Simulation summary

compound; case; method; remark; F 1s BE shift from the 5-atom average of F bonded to Ta in gas-phase TaF5 [eV]; F 1s CLS, initial-state component, relative to F bonded to Ta in TaF5(g), 5-atom mean [eV]; final-state (screening) contribution to the F 1s binding-energy shift relative to F bonded to Ta in gaseous TaF5, averaged over 5 such atoms [eV]
surface-hydroxylated m-HfO2(-111) (2.3 OH_t and 2.3 OH_br per nm²); "F atom (bonded to Ta, and to Hf of the surface; F-Ta 2.19 Å, F-surface Hf 2.10 Å) of intact adsorbed TaF5, adsorption density 0.76 nm⁻²"; r2SCAN ΔSCF on r2SCAN+rVV10 geometries; "not checked against measurements; partly dissociated, with a bond stretched by over 18%; a bond of the surface opens"; -3.01; -1.50; -1.51